At the r2SCAN+rVV10 level, a single Cu adatom on Cu(100) with Si in a quarter of its top layer (remark: the added element's arrangement is assumed) shows an energy change upon incorporation by exchange with a surface atom of -0.056 eV.